First-principles data

Mo2Al3 in I4/mmm, 4.5 GPa
functional: LDA
electronic DOS in a window of about ±0.2 eV centered on the Fermi energy: 0.531 states/eV per atom